First-principles data

crystal	space group	case	theory	remark	result
Al3Ti	I4/mmm	free-standing 1.58 nm diameter [100] nanowire, D022 structure, 48 atoms per repeat, as Al36Ti12	r²SCAN	this method missed its lab check on elements' work functions; magnetic here, unlike the bulk, perhaps spuriously	work function Φ 4.07 eV
Ru2Al3	I4/mmm	free-standing 1.34 nm diameter [100] nanowire, 32 atoms per repeat, as Al19Ru13	r²SCAN	this method missed its lab check on elements' work functions; magnetic here, unlike the bulk, perhaps spuriously	work function Φ 4.32 eV
F-adsorbed Ag(111) (θ = 1.2 F/nm², initially adsorbate-free surface)	-	surface unit cell of 0.86 nm²	r2SCAN+rVV10	this method missed its lab check on level shifts	Φ 4.85 eV; ΔΦ relative to the unmodified surface 0.34 eV
TiSi2	Cmcm	free-standing 0.71 nm thick (001) film, 4 atomic layers	RPBE on rescaled r2SCAN geometries	this method missed its lab check on elements' work functions	work function Φ 4.33 eV
ScAl	Pm-3m	free-standing 0.45 nm diameter [110] nanowire, 4 atoms per repeat, as Al2Sc2	RPBE on rescaled r2SCAN geometries	this method missed its lab check on elements' work functions; counted from a Fermi level inside its gap	work function Φ 3.29 eV
platinum dialuminide	Fm-3m, no. 225	unsupported Ø 0.82 nm nanowire with [100] axial orientation, made, wire stoichiometry Al12Pt6, 18 atoms in the 1D unit cell	r²SCAN	this method missed its lab check on elements' work functions	work function Φ 4.30 eV
RhSi	Pnma	free-standing 0.79 nm diameter [100] nanowire, 20 atoms per repeat, as Rh10Si10	RPBE on rescaled r2SCAN geometries	this method missed its lab check on elements' work functions; partly reconstructed from the ideal cut; counted from a Fermi level inside its gap	work function Φ 4.50 eV
H-adsorbed Mo(100) (θ = 2.5 H/nm², initially adsorbate-free surface)	-	surface unit cell of 0.79 nm²	rev-vdW-DF2//r2SCAN+rVV10	r2SCAN+rVV10 missed its lab check on level shifts; r2SCAN+rVV10's magnetism here may be an artefact	Φ 4.61 eV; ΔΦ relative to the unmodified surface 0.25 eV